GGA-PBEsol predicts that a (001) film of TiO2 (about 7 Å thick, with Ta for the outermost Ti) has an ionisation energy of 3.67 eV.